Computed values

rev-vdW-DF2 run on bare iridium (111) substrate, band of the umbrella of CH3 bonded to C (one mode per cell) at the reacting site after the step Ru(EtCp)2 → C14H17Ru* + H* (Ru(EtCp)2 dissociates at a C-H bond of an ethyl's CH3), 1.0 nm² cell (remark: such values missed their lab check in r2SCAN+rVV10; the product may have lower forms) finished: harmonic vibrational wavenumber ν̃ = 1344 cm-1
rev-vdW-DF2//r2SCAN+rVV10 run on 6-coordinate surface site on α-AlF3(01-12), reaction Al* + PMe3(g) → Al(PMe3)* at a top Al atom (originally bonded to 6 F), 1.92 nm² cell (remark: not checked against measurements; a state may be metastable) finished: ΔE of ligand uptake = -1.62 eV
r2SCAN+rVV10 run on hydroxylated Al2O3(0001) of the α phase, with 15.3 bridging OH groups per nm², reaction O-H* + (O)2Ta(NtBu)(NEt2)* → (O)3Ta(NtBu)* + HNEt2 (later ligand exchange; following O-H* + Ta(NtBu)(NEt2)3 → O-Ta(NtBu)(NEt2)2* + HNEt2 and then O-H* + O-Ta(NtBu)(NEt2)2* → (O)2Ta(NtBu)(NEt2)* + HNEt2; the grafted Ta is bonded to two O and one OH of the surface), 1.37 nm² cell finished: TS bond length of the new H-N bond = 1.36 Å, TS bond length of the scissile O-H bond = 1.18 Å, TS bond length of the scissile Ta-N bond = 2.17 Å, lower bound on the magnitude of the TS imaginary frequency = 983 cm-1
r2SCAN on HSE06 geometries run on α-quartz SiO2 (P3_221, #154), Sn_Si–Cu_i, charge +2, spin 1/2, about C1 symmetry, nucleus: Cu with 4 O at 1.87 to 2.22 Å, part of the defect and with the most spin (remark: transition-metal guests' couplings missed their lab check; much of the isotropic part may be the PAW potential's error; the orbital term is left out, and may be large) finished: copper-63 isotropic hyperfine parameter = 77.9 MHz
TASK on r2SCAN geometries run on InAlP2:Si (P-4m2, [Si] = 3.4×10²⁰ cm⁻³, 3.12% of Al sites), ordered alloy, periodic array of neutral dopants, at the undoped r2SCAN lattice, no spin-orbit coupling (remark: not checked against measurements) finished: host-core-aligned shift of the valence band maximum (VBM) with doping = -0.012 eV, fraction of spectral weight preserved at the valence band edge = 99 %, fraction of the valence band edge state on silicon = 0.1 %, conduction-band shift ΔEc relative to the undoped crystal, aligned at the host cores = -0.076 eV, remaining spectral weight at the bottom of the conduction band = 79 %, atom-projected weight of Si at the conduction band edge EC = 3.8 %
r2SCAN+rVV10 run on 2-atom Mg cluster on the Ag(111) surface, lowest form found, unreacted with the surface (remark: this method missed its lab check) finished: cluster binding energy per atom vs. separated adatoms on the surface (positive = bound) = 0.04 eV, detachment energy of one atom to an isolated adatom = 0.08 eV, excess energy per atom relative to the bulk metal = 0.24 eV, Eb/n relative to isolated gas-phase atoms (positive = bound) = 1.57 eV
HSE06 on r2SCAN geometries run on amorphous In-Zn oxide (In:Zn = 1:2), In atom (bonded to 5 O at 2.13 to 2.20 Å), defect-free, quenched sample 6 (remark: such values missed their lab check, which had only other elements; a learned potential made the glass) finished: ¹¹⁵In C_Q = 262 MHz
DD-PBE0 on HSE06 geometries run on monoclinic Ga2O3, C_O–Sn_Ga, charge 0, spin 1/2, on the Ga site with 6 O at a mean 2.00 Å and the O site with 3 Ga at a mean 1.87 Å, about Cs symmetry, nucleus: Sn with 1 C at 2.01 Å and 5 O at 2.05 to 2.18 Å, part of the defect, 2.01 Å from the atom with the most spin (remark: this charge is never the stable one; the isotropic part lacks core polarization) finished: Fermi contact term of the ¹¹⁹Sn hyperfine interaction = 701 MHz, A_dip(¹¹⁹Sn) (A∥ = A_iso + 2A_dip) = -21.4 MHz
PBEsol on HSE06 geometries run on zinc-blende SiGe (F-43m, #216), P_Ge–P_Si, an ordered alloy, charge +1, spin 1/2, about C3v symmetry, nucleus: Si with 4 Ge at 2.39 to 2.40 Å, 3.87 Å from the atom with the most spin, mean of 3 alike (remark: rough, as it's sensitive to the k-mesh; the isotropic part lacks core polarization) finished: isotropic hyperfine interaction with the ²⁹Si nucleus = -20.7 MHz, axial spin-dipolar term b of the ²⁹Si A-tensor (A∥ = a_iso + 2b) = -1.44 MHz
PBEsol ΔSCF on r2SCAN+rVV10 geometries run on bare monoclinic ZrO2(-111), surface Zr atom (bonded to 6 O, and to F of the adsorbate; 1.1 Å below the adsorbate-free surface's top heavy atom) beside intact adsorbed XeF2, coverage 0.75 per nm² (remark: its lab check passed, but had no case like this; at best metastable, as a reacted form is lower; less sure for a transition metal in a compound) finished: Zr 3d5/2 binding energy shift relative to the substrate peak = 0.29 eV
DFT (PBEsol) run on hydroxylated m-HfO2(-111) with 2.3 terminal and 2.3 bridging OH groups per nm², band of the O-H stretch of OH bonded to Hf (one mode per cell) at the reacting site before the step O-H* + MoO2Cl2 → O-MoO2Cl* + HCl, 1.3 nm² cell (remark: not checked against measurements) finished: infrared band strength per cell for out-of-plane polarisation = 10 km/mol
DD-PBE0 on HSE06 geometries run on diamond (C), S_C–S_C, charge -1, spin 1/2, about Cs symmetry, nucleus: C with 4 C at 1.54 to 1.56 Å, 3.97 Å from the atom with the most spin finished: isotropic HFCC for ¹³C = 21.3 MHz, ¹³C anisotropic hyperfine parameter b (A∥ = a + 2b) = 1.82 MHz, net spin within the atom's Voronoi cell = 0.015 electrons
r2SCAN meta-GGA run on a Si vacancy with added H near the interface of amorphous SiO2 on amorphous InGaZnO4, 1.8 Å into the amorphous SiO2 from interface 1 (remark: one site in one model; the defect moves or rebonds away from this site; includes a wider rearrangement of the stack; an unsure charge correction; the passivant doesn't stay bonded at the defect; not checked against measurements) finished: binding energy Eb referenced to an isolated H atom, positive for a bound state, with the defect charge unchanged at -3 = 5.89 eV
HSE06 hybrid DFT run on interstitial O atom near the interface of SiO2 with GaN(1-100), 0.5 Å into the amorphous SiO2 from interface 1, bonded to 2 Si at charge 0, bonded to 2 Si at charge -2 (remark: one site in one model; the defect moves or rebonds away from this site; not converged with the cell's size; this method missed its lab check; includes rebonding) finished: mass-weighted distortion ΔQ (0/-2) = 10.2 amu^½ Å
HSE06 on r2SCAN+rVV10 geometries run on Mg/Ti co-substituted wurtzite GaN with cation-site fractions of 16.7% Mg and 16.7% Ti, (0001) film at -2% biaxial strain, one quasi-random Ga32Mg8Ti8N48 cell, uniform polarization reversal through the layered hexagonal structure (remark: not checked against measurements) finished: ferroelectric switching barrier = 497.5 meV per formula unit
ωB97M-V/SMD//B3LYP-D4 run on Si–Si bond cleavage in the silicon cluster model Si(SiH3)2F-SiH3 by HF2⁻ in the presence of NH4⁺ in aqueous solution, 3 further explicit waters, etchant at 1 mol/L, its parts already together, associative path (remark: this method missed its lab check) finished: complexation free energy at 25 °C (reactant complex minus separated reactants) = 14.0 kJ/mol, ΔG(separated reactants → intermediate adduct) at 25 °C = 18.4 kJ/mol, TS2 free energy relative to the sum of the isolated reactants (Si-Si breaking, transfer of 2 H, T = 25 °C) = 86.3 kJ/mol, G(product complex) − G(separated reactants) at 25 °C = -96.7 kJ/mol
HSE06 on r2SCAN geometries run on In-Ga-Zn oxide (amorphous, 1:1:2 metal atomic ratio), Ga atom (bonded to 4 O at 1.81 to 1.86 Å), defect-free, quenched sample 8 (remark: such values missed their lab check; a learned potential made the glass) finished: NQCC C_Q for Ga-71 = 9.8 MHz
r2SCAN meta-GGA run on amorphous In2O3, In atom (bonded to 5 O; 2.74 Å from the defect) at interstitial H (charge -1; as a hydroxyl; nearest metals In at 2.3 Å, In at 2.7 Å, In at 2.7 Å, In at 2.8 Å and In at 3.1 Å) (remark: not checked against measurements; a learned potential made the glass; it may ionize in a larger cell; metals trap two of the electrons, and in HSE06 such forms are almost never as stable as charge +1; includes a lasting rearrangement of the glass; without the cell's charged background, about 0.2 eV higher per unit of positive charge; with the core hole its sign may differ) finished: In 1s BE shift (initial state only) vs. mean In BE of the defect-free film = -0.30 eV, initial-state contribution to the In 1s binding energy shift, referenced to the same atom with no defect present = -0.21 eV
r2SCAN meta-GGA run on TiN (titanium nitride) (Fm-3m, #225), ordered alloy with scandium at a site fraction x = 1/8 on the titanium sublattice, neutral Ti7ScN8 cell of symmetry Fm-3m, in tension along [100], other stresses relaxed finished: ΔV/V0 at 1% tensile strain = 0.7 %, ΔV/V0 at 2.5% tensile strain = 1.6 %, ΔV/V0 at 5% tensile strain = 3.3 %, ΔV/V0 at 7.5% tensile strain = 5.0 %, ΔV/V0 at 10% tensile strain = 6.8 %, ΔV/V0 at 12.5% tensile strain = 8.5 %
r2SCAN ΔSCF run on amorphous In-Ga-Zn oxide (In:Ga:Zn = 2:3:1), Ga atom (with a share of the trapped electrons; neighbours O at 1.86, 1.90 and 1.93 Å; nearest metal In at 2.69 Å; 4.2 Å from the defect) at an O vacancy holding one H (charge -1; as H on metal; the missing O was bonded to 1 In, 1 Ga and 2 Zn; nearest metals Zn at 1.8 Å, Zn at 1.9 Å, Ga at 2.1 Å, In at 2.4 Å and In at 3.4 Å) (remark: not checked against measurements; a learned potential made the glass; metals trap two of the electrons, and in HSE06 such forms are almost never as stable as charge +1; without the cell's charged background, about 0.2 eV higher per unit of positive charge) finished: Ga 2p chemical shift in binding energy, referenced to the average of all Ga sites in the defect-free film = -0.61 eV
RPBE at r2SCAN's lattice run on A-type La2O3, v_La–H_i, charge -2, C1 but nearly Cs symmetry, local vibrational mode: the highest of 3, mainly a stretch of O-H finished: ω_harm = 3666 cm-1
r2SCAN meta-GGA run on MgO (magnesium oxide), C_O, net spin 3 μB at charge +1 and 2 μB at charge 0 (remark: such values missed their lab check) finished: ΔE_rel at q = +1, initial geometry q = 0 = 1.08 eV, Huang–Rhys factor S for relaxation in charge state +1 from the geometry of charge state 0 = 17, ħω_eff, charge state q = +1, along the +1/0 configuration coordinate = 56 meV, ΔE_rel at q = 0, initial geometry q = +1 = 1.15 eV, Huang–Rhys factor S for relaxation in charge state 0 from the geometry of charge state +1 = 17, ħω_eff, charge state q = 0, along the +1/0 configuration coordinate = 59 meV
r2SCAN+rVV10 run on Pca21-phase Hf0.5Zr0.5O2 with strontium on 3.12% of its cation sites, 1.56% of its O sites vacant to compensate and a further 1.56% vacant without compensation, stress-free, one quasi-random Zr16Hf15SrO62 cell, single domain, axis 1 the long one and 3 along the polarization as counted from fluorite (remark: not checked against measurements) finished: second-order elastic constant C11 = 360 GPa, second-order elastic constant C22 = 386 GPa, second-order elastic constant C33 = 382 GPa, second-order elastic constant C23 = 132 GPa, second-order elastic constant C13 = 118 GPa, second-order elastic constant C12 = 146 GPa
HSE06 on r2SCAN geometries run on amorphous In-Ga oxide (In:Ga = 3:1), In atom (bonded to 6 O; 3.78 Å from the defect) at an O vacancy with one H 3.2 Å away (charge -1; as H on metal; the missing O was bonded to 4 In; the metals nearest to the vacant site are In at 1.8 Å, In at 1.8 Å, In at 2.4 Å, In at 3.8 Å and In at 3.8 Å) (remark: such values missed their lab check, which had only other elements; a learned potential made the glass; metals trap two of the electrons, and in HSE06 such forms are almost never as stable as charge +1) finished: ¹¹⁵In C_Q = 181 MHz